Simulation summary

chalcopyrite silver indium telluride
functional: HSE06 with spin-orbit coupling
CB-edge spin splitting Δc from HSE06: 0.000 meV
αR (CBM, HSE06): 0.02 eV Å
valley splitting at the valence band maximum (HSE06): 0.000 meV
offset of the smallest direct gap above the band gap from the HSE06 hybrid functional with spin-orbit interaction: 0.00 eV